First-principles data

[DFT-HSE06] beta-Ga2O3 (C2/m), Ge on Ga's site next to Ti on Ga's site, charge +1, spin 1/2, on the Ga site with 4 O at a mean 1.84 Å and the Ga site with 6 O at a mean 2.00 Å, about C1 symmetry, nucleus: Ga with 6 O at 1.93 to 2.07 Å, 3.05 Å from the atom with the most spin (remark: rough, as it's sensitive to the k-mesh; the isotropic part lacks core polarization): isotropic hyperfine parameter a(⁶⁹Ga) = 123 MHz, axial hyperfine coupling constant b of ⁶⁹Ga (with A∥ = a + 2b) = 1.42 MHz
[DD-PBE0 on HSE06 geometries] wurtzite GaN (P63mc), Ca on Ga's site next to interstitial F, charge -1, spin 1/2, about C1 symmetry, nucleus: Ga with 4 N at 1.95 to 2.04 Å and 1 F at 2.00 Å, 2.04 Å from the atom with the most spin (remark: the isotropic part lacks core polarization): isotropic hyperfine parameter a(⁶⁹Ga) = -51.9 MHz, axial hyperfine coupling constant b of ⁶⁹Ga (with A∥ = a + 2b) = -1.30 MHz